DFT results

Q: What does r2SCAN give for Na2OsF6 [P-31m]?
A: The cohesive energy including spin-orbit coupling is 4.13 eV atom⁻¹.

Task: estimate the r²SCAN+rVV10 result for CaPtH2F8 [C2/m].
Answer: cohesive energy including spin-orbit coupling 3.88 eV atom⁻¹

Task: estimate the r2SCAN result for Li4PtHfO6 [C2].
Answer: cohesive energy including spin-orbit coupling 5.11 eV atom⁻¹

Q: What does r²SCAN+rVV10 give for Pt(NH3)4Cl2 [I4/mmm]?
A: The cohesive energy including spin-orbit coupling is 3.46 eV atom⁻¹.

Task: estimate the r2SCAN result for Ca2OsH6 [Fm-3m].
Answer: cohesive energy including spin-orbit coupling 3.59 eV atom⁻¹

Task: estimate the r2SCAN result for Rb2CuPtO4 [Amm2].
Answer: cohesive energy including spin-orbit coupling 3.79 eV atom⁻¹

Task: estimate the r2SCAN result for HfZr2Ni9 [P4/mmm].
Answer: cohesive energy including spin-orbit coupling 5.28 eV atom⁻¹

Q: What does r2SCAN give for MgPt2RhO6 [Cmmm]?
A: The cohesive energy including spin-orbit coupling is 4.59 eV atom⁻¹.

Q: What does r²SCAN+rVV10 give for MnTa2S6 [C2/m]?
A: The cohesive energy including spin-orbit coupling is 5.21 eV atom⁻¹.

Q: What does r²SCAN+rVV10 give for MgPtF6 [C2/m]?
A: The cohesive energy including spin-orbit coupling is 4.00 eV atom⁻¹.

Q: What does r²SCAN+rVV10 give for PtTiF6 [C2/m]?
A: The cohesive energy including spin-orbit coupling is 4.62 eV atom⁻¹.

Q: What does r²SCAN+rVV10 give for KNa2IrCl6 [R3]?
A: The cohesive energy including spin-orbit coupling is 3.35 eV atom⁻¹.

Q: What does r2SCAN give for Na2OsO5 [Cc]?
A: The cohesive energy including spin-orbit coupling is 4.43 eV atom⁻¹.

Task: estimate the r²SCAN+rVV10 result for C8H11ClOPtS [P-1].
Answer: cohesive energy including spin-orbit coupling 4.51 eV atom⁻¹